Computed values

## GaAl3B2As5P in Cm
WC results
remark: doubtful: it includes the strain energy of another functional's geometry
E_mix (ref. GaAl3B2P6 and GaAl3B2As6, both Cm): 17.99 meV per atom

## Al3 As1 B2 Ga1 P5 in Cm
HSE03 results
remark: doubtful: it includes the strain energy of another functional's geometry
E_mix (ref. GaAl3B2P6 and GaAl3B2As6, both Cm): -6.704 meV per atom